{"compound": "tetragonal Zr₅MoRh₄", "space_group": "P4/mmm, no. 123", "method": "r2SCAN", "energy of formation [eV per atom]": -0.68}